{"compound": "C8H10Br3NO8Pb", "space_group": "P-1", "method": "r²SCAN+rVV10", "electron DOS mass m_de [m_e]": 3.7, "N_c at 300 K [cm⁻³]": 1.8e+20, "gap to the next-higher conduction band [eV]": 0.00, "hole effective mass [m_e]": 6.4, "density-of-states mass m_d* for holes [m_e]": 6.4, "N_v at 300 K [cm⁻³]": 4e+20}
{"compound": "K4TlLa3S8", "space_group": "R-3m", "method": "r²SCAN+rVV10", "electron DOS mass m_de [m_e]": 0.31, "N_c at 300 K [cm⁻³]": 4.3e+18, "gap to the next-higher conduction band [eV]": 2.29, "hole effective mass [m_e]": 2.3, "density-of-states mass m_d* for holes [m_e]": 3.8, "N_v at 300 K [cm⁻³]": 1.9e+20}
{"compound": "InTiMoO6", "space_group": "P42nm", "method": "r²SCAN+U", "electron DOS mass m_de [m_e]": 5.6, "N_c at 300 K [cm⁻³]": 3.4e+20, "E(next same-spin CB) − E(lowest CB) [eV]": 0.00, "hole effective mass [m_e]": 16, "density-of-states mass m_d* for holes [m_e]": 19, "N_v at 300 K [cm⁻³]": 2e+21}
{"compound": "KCeVWO6", "space_group": "Cm", "method": "r²SCAN+U", "electron DOS mass m_de [m_e]": 2.8, "N_c at 300 K [cm⁻³]": 1.2e+20, "E(next same-spin CB) − E(lowest CB) [eV]": 0.19, "hole effective mass [m_e]": 2.9, "density-of-states mass m_d* for holes [m_e]": 4.6, "N_v at 300 K [cm⁻³]": 2.4e+20}
{"compound": "Cs2Na3Cl5", "space_group": "Immm", "method": "r²SCAN+rVV10", "electron DOS mass m_de [m_e]": 0.58, "N_c at 300 K [cm⁻³]": 1.1e+19, "gap to the next-higher conduction band [eV]": 1.20, "hole effective mass [m_e]": 11, "density-of-states mass m_d* for holes [m_e]": 18, "N_v at 300 K [cm⁻³]": 1.9e+21}
{"compound": "CdZnO2", "space_group": "Cm", "method": "DFT (r2SCAN)", "electron DOS mass m_de [m_e]": 0.12, "N_c at 300 K [cm⁻³]": 9.9e+17, "gap to the next-higher conduction band [eV]": 4.50, "hole effective mass [m_e]": 1.5, "density-of-states mass m_d* for holes [m_e]": 2.8, "N_v at 300 K [cm⁻³]": 1.2e+20}
{"compound": "LiPuBr4", "space_group": "P2/m", "method": "r²SCAN+rVV10", "electron DOS mass m_de [m_e]": 27, "N_c at 300 K [cm⁻³]": 3.4e+21, "E(next same-spin CB) − E(lowest CB) [eV]": 0.21, "density-of-states mass m_d* for holes [m_e]": 30, "N_v at 300 K [cm⁻³]": 4.1e+21, "splitting between the top valence band and the next same-spin band [eV]": 0.09}
{"compound": "Cs3KAs2O5", "space_group": "Cm", "method": "DFT (r2SCAN)", "electron DOS mass m_de [m_e]": 1.4, "N_c at 300 K [cm⁻³]": 4e+19, "gap to the next-higher conduction band [eV]": 0.48, "hole effective mass [m_e]": 3.5, "density-of-states mass m_d* for holes [m_e]": 3.0, "N_v at 300 K [cm⁻³]": 1.3e+20}
{"compound": "MnIn2SeS3", "space_group": "P1", "method": "r²SCAN+rVV10", "electron DOS mass m_de [m_e]": 0.28, "N_c at 300 K [cm⁻³]": 3.7e+18, "E(next same-spin CB) − E(lowest CB) [eV]": 0.78, "hole effective mass [m_e]": 1.6, "density-of-states mass m_d* for holes [m_e]": 2.5, "N_v at 300 K [cm⁻³]": 9.9e+19}
{"compound": "SrRuOsO6", "space_group": "P312", "method": "DFT (r2SCAN)", "electron DOS mass m_de [m_e]": 3.7, "N_c at 300 K [cm⁻³]": 1.8e+20, "E(next same-spin CB) − E(lowest CB) [eV]": 0.14, "exchange splitting between the conduction band minima of the two spin channels [eV]": 0.46, "hole effective mass [m_e]": 0.89, "density-of-states mass m_d* for holes [m_e]": 0.95}
{"compound": "RaOsF6", "space_group": "R-3m", "method": "DFT (r2SCAN)", "electron DOS mass m_de [m_e]": 16, "N_c at 300 K [cm⁻³]": 1.6e+21, "E(next same-spin CB) − E(lowest CB) [eV]": 0.00, "exchange splitting between the conduction band minima of the two spin channels [eV]": 2.29, "hole effective mass [m_e]": 22, "density-of-states mass m_d* for holes [m_e]": 16}
{"compound": "K2Cd3Te4", "space_group": "Pnma", "method": "r²SCAN+rVV10", "electron DOS mass m_de [m_e]": 0.19, "N_c at 300 K [cm⁻³]": 2.1e+18, "gap to the next-higher conduction band [eV]": 0.54, "hole effective mass [m_e]": 1.4, "density-of-states mass m_d* for holes [m_e]": 1.6, "N_v at 300 K [cm⁻³]": 5.1e+19}
{"compound": "La(CN2)Br", "space_group": "P2_1/m", "method": "DFT (r2SCAN)", "electron DOS mass m_de [m_e]": 3.1, "N_c at 300 K [cm⁻³]": 1.3e+20, "gap to the next-higher conduction band [eV]": 0.16, "hole effective mass [m_e]": 5.5, "density-of-states mass m_d* for holes [m_e]": 11, "N_v at 300 K [cm⁻³]": 8.6e+20}
{"compound": "TlPbMn2Cl8", "space_group": "P-3", "method": "r²SCAN+U+rVV10", "electron DOS mass m_de [m_e]": 0.32, "N_c at 300 K [cm⁻³]": 4.6e+18, "E(next same-spin CB) − E(lowest CB) [eV]": 4.50, "exchange splitting between the conduction band minima of the two spin channels [eV]": 4.02, "hole effective mass [m_e]": 4.2, "density-of-states mass m_d* for holes [m_e]": 6.5}
{"compound": "Ba2Sr(AsO4)2", "space_group": "R-3m", "method": "DFT (r2SCAN)", "electron DOS mass m_de [m_e]": 0.43, "N_c at 300 K [cm⁻³]": 7.2e+18, "gap to the next-higher conduction band [eV]": 0.75, "hole effective mass [m_e]": 3.6, "density-of-states mass m_d* for holes [m_e]": 6.2, "N_v at 300 K [cm⁻³]": 3.9e+20}
{"compound": "CaReO4I", "space_group": "C2/m", "method": "r²SCAN+rVV10", "electron DOS mass m_de [m_e]": 3.1, "N_c at 300 K [cm⁻³]": 1.4e+20, "gap to the next-higher conduction band [eV]": 0.00, "hole effective mass [m_e]": 7.3, "density-of-states mass m_d* for holes [m_e]": 8.0, "N_v at 300 K [cm⁻³]": 5.7e+20}
{"compound": "Fr2PaF6", "space_group": "P-3m1", "method": "DFT (r2SCAN)", "electron DOS mass m_de [m_e]": 2.0, "N_c at 300 K [cm⁻³]": 7.3e+19, "E(next same-spin CB) − E(lowest CB) [eV]": 0.04, "exchange splitting between the conduction band minima of the two spin channels [eV]": 0.06, "density-of-states mass m_d* for holes [m_e]": 16, "N_v at 300 K [cm⁻³]": 1.6e+21}
{"compound": "Rb5PaO5", "space_group": "C2/c", "method": "DFT (r2SCAN)", "electron DOS mass m_de [m_e]": 0.78, "N_c at 300 K [cm⁻³]": 1.7e+19, "gap to the next-higher conduction band [eV]": 0.29, "hole effective mass [m_e]": 3.7, "density-of-states mass m_d* for holes [m_e]": 4.7, "N_v at 300 K [cm⁻³]": 2.5e+20}
{"compound": "Rb3Ba2RhO6", "space_group": "C2/m", "method": "DFT (r2SCAN)", "electron DOS mass m_de [m_e]": 3.4, "N_c at 300 K [cm⁻³]": 1.6e+20, "E(next same-spin CB) − E(lowest CB) [eV]": 0.03, "exchange splitting between the conduction band minima of the two spin channels [eV]": 1.58, "hole effective mass [m_e]": 7.8, "density-of-states mass m_d* for holes [m_e]": 6.9}
{"compound": "RbK2ScV2O8", "space_group": "P-3m1", "method": "DFT (r2SCAN)", "electron DOS mass m_de [m_e]": 2.6, "N_c at 300 K [cm⁻³]": 1e+20, "gap to the next-higher conduction band [eV]": 0.00, "hole effective mass [m_e]": 3.0, "density-of-states mass m_d* for holes [m_e]": 9.1, "N_v at 300 K [cm⁻³]": 6.8e+20}
{"compound": "Sr2SnS3", "space_group": "C2/c", "method": "r²SCAN+rVV10", "electron DOS mass m_de [m_e]": 1.7, "N_c at 300 K [cm⁻³]": 5.6e+19, "gap to the next-higher conduction band [eV]": 0.03, "hole effective mass [m_e]": 0.63, "density-of-states mass m_d* for holes [m_e]": 2.8, "N_v at 300 K [cm⁻³]": 1.2e+20}
{"compound": "Be2Sn2As3P", "space_group": "C2", "method": "DFT (r2SCAN)", "electron DOS mass m_de [m_e]": 0.69, "N_c at 300 K [cm⁻³]": 1.4e+19, "gap to the next-higher conduction band [eV]": 0.05, "hole effective mass [m_e]": 0.34, "density-of-states mass m_d* for holes [m_e]": 0.70, "N_v at 300 K [cm⁻³]": 1.5e+19}
{"compound": "NaPrW2O8", "space_group": "C2/m", "method": "DFT (r2SCAN)", "electron DOS mass m_de [m_e]": 3.3, "N_c at 300 K [cm⁻³]": 1.5e+20, "gap to the next-higher conduction band [eV]": 0.09, "hole effective mass [m_e]": 6.6, "density-of-states mass m_d* for holes [m_e]": 9.7, "N_v at 300 K [cm⁻³]": 7.6e+20}
{"compound": "RbPO3", "space_group": "Cmcm", "method": "DFT (r2SCAN)", "electron DOS mass m_de [m_e]": 0.53, "N_c at 300 K [cm⁻³]": 9.8e+18, "gap to the next-higher conduction band [eV]": 2.12, "hole effective mass [m_e]": 4.5, "density-of-states mass m_d* for holes [m_e]": 4.9, "N_v at 300 K [cm⁻³]": 2.7e+20}
{"compound": "Ca2Fe3Sb(PO4)6", "space_group": "R3", "method": "r²SCAN+U", "electron DOS mass m_de [m_e]": 21, "N_c at 300 K [cm⁻³]": 2.4e+21, "E(next same-spin CB) − E(lowest CB) [eV]": 0.00, "exchange splitting between the conduction band minima of the two spin channels [eV]": 0.10, "hole effective mass [m_e]": 2.6, "density-of-states mass m_d* for holes [m_e]": 2.3}
{"compound": "CsRb2CrF6", "space_group": "P-1", "method": "r²SCAN+U", "electron DOS mass m_de [m_e]": 5.1, "N_c at 300 K [cm⁻³]": 2.9e+20, "E(next same-spin CB) − E(lowest CB) [eV]": 0.00, "exchange splitting between the conduction band minima of the two spin channels [eV]": 0.62, "density-of-states mass m_d* for holes [m_e]": 26, "N_v at 300 K [cm⁻³]": 3.3e+21}
{"compound": "Hf2N2Te", "space_group": "Immm", "method": "DFT (r2SCAN)", "electron DOS mass m_de [m_e]": 1.4, "N_c at 300 K [cm⁻³]": 4.3e+19, "gap to the next-higher conduction band [eV]": 1.40, "hole effective mass [m_e]": 0.71, "density-of-states mass m_d* for holes [m_e]": 2.1, "N_v at 300 K [cm⁻³]": 7.8e+19}
{"compound": "C5H3Br2N", "space_group": "Pnma", "method": "r²SCAN+rVV10", "electron DOS mass m_de [m_e]": 6.0, "N_c at 300 K [cm⁻³]": 3.6e+20, "gap to the next-higher conduction band [eV]": 0.00, "hole effective mass [m_e]": 1.9, "density-of-states mass m_d* for holes [m_e]": 3.8, "N_v at 300 K [cm⁻³]": 1.8e+20}
{"compound": "CsLiLa2S4", "space_group": "Cmcm", "method": "r²SCAN+rVV10", "electron DOS mass m_de [m_e]": 0.88, "N_c at 300 K [cm⁻³]": 2.1e+19, "gap to the next-higher conduction band [eV]": 0.00, "hole effective mass [m_e]": 1.9, "density-of-states mass m_d* for holes [m_e]": 3.4, "N_v at 300 K [cm⁻³]": 1.6e+20}
{"compound": "FrBrCl2", "space_group": "R-3m", "method": "r²SCAN+rVV10", "electron DOS mass m_de [m_e]": 4.0, "N_c at 300 K [cm⁻³]": 2e+20, "gap to the next-higher conduction band [eV]": 3.50, "hole effective mass [m_e]": 2.7, "density-of-states mass m_d* for holes [m_e]": 6.4, "N_v at 300 K [cm⁻³]": 4e+20}
{"compound": "Na2TlLaCl6", "space_group": "R3", "method": "r²SCAN+rVV10", "electron DOS mass m_de [m_e]": 42, "N_c at 300 K [cm⁻³]": 6.9e+21, "gap to the next-higher conduction band [eV]": 0.01, "hole effective mass [m_e]": 4.8, "density-of-states mass m_d* for holes [m_e]": 5.2, "N_v at 300 K [cm⁻³]": 3e+20}
{"compound": "RbKCrO3", "space_group": "P-1", "method": "r²SCAN+U", "electron DOS mass m_de [m_e]": 3.1, "N_c at 300 K [cm⁻³]": 1.4e+20, "E(next same-spin CB) − E(lowest CB) [eV]": 0.11, "exchange splitting between the conduction band minima of the two spin channels [eV]": 0.93, "hole effective mass [m_e]": 12, "density-of-states mass m_d* for holes [m_e]": 7.9}